{"compound": "bare Pnma-NiSi(010) (shortest cell edge along b)", "system": "surface Ni atom (bonded to 4 Si, and to C and Ni of the adsorbate; 0.3 Å above the adsorbate-free surface's top heavy atom) beside reacted Ni(CO)4 (split into C3NiO3 (on Ni and Si) and CO (on Ni)), surface coverage 0.89 nm⁻²", "method": "r2SCAN ΔSCF on r2SCAN+rVV10 geometries", "remark": "its lab check passed, but had no case like this; the thin slab distorts; the surface is metastable, as it has a lower form; other products may be lower", "XPS chemical shift of Ni 2p3/2 from the substrate component [eV]": -0.21, "initial-state contribution to the substrate-referenced nickel 2p3/2 binding-energy shift [eV]": -0.27, "ΔBE_final(Ni 2p3/2) vs. substrate peak [eV]": 0.06}